breaking of the Al-O bond in a cluster model of Al2O3, Al(OH)F(H2O)-OAl(OH)2(H2O), by HF with H3O⁺ participation in the aqueous phase, via initial addition of the incoming ligand to the metal, 1 M etchant as a preformed complex, 3 added explicit waters; ωB97M-V/SMD//B3LYP-D4 (remark: this method missed its lab check; the metal has fewer neighbors than in many solids, so may react far more easily than its film; the metal may hold too few waters; ωB97M-V's barriers on metals are below measured ones; forms with a further bridge, which can be much lower, were left out); Gibbs free energy barrier at 25 °C (largest rise from the reactants or any preceding minimum): 53.6 kJ mol⁻¹; log10(k_Eyring/s⁻¹) per bond at 25 °C with 1 mol/L pre-associated etchant: 3.4